Within MS0, Pb2Mg6Se7S (Cm) (remark: doubtful: it includes the strain energy of another functional's geometry) is found to have an E_form of -1.1 eV per atom.
TaMoW₆ (Cmmm, orthorhombic) was studied in HSE06 hybrid DFT, where its E_form equals 0.0 eV per atom.
Within DFT (PBEsol), Sr₂CuF₈ (C2/m, monoclinic) (lattice fixed to that of Ca₂CuF₈) is found to have a maximum local spin moment of 0.529 μB.
MgC₂ (magnesium acetylide) (P4₂/mnm, tetragonal) was studied in r²SCAN+rVV10, where its atomic volume equals 13 Å3/atom.